At the r2SCAN meta-GGA level, Ca2Hg [Pnma] shows an α_sol (flat surface) of 34 %, a localized surface plasmon resonance quality factor −ε1/ε2 at 350 nm of 0.17, a reflectivity R(λ = 350 nm) of 31 %, a T_vis (daylight, 10 nm thick film) of 41 % and a reflectance difference between polarizations at 350 nm of 19 points.

According to r2SCAN meta-GGA, LiMgCd2 [Fm-3m] has an α_sol (flat surface) of 17 %, a localized surface plasmon resonance quality factor −ε1/ε2 at 250 nm of 2.34, a reflectivity R(λ = 250 nm) of 73 %, a T_vis (daylight, 10 nm thick film) of 21 %, a reflectance difference between polarizations at 250 nm of 0 points and a median-to-maximum ratio of the plasma frequencies along the three principal axes of 1.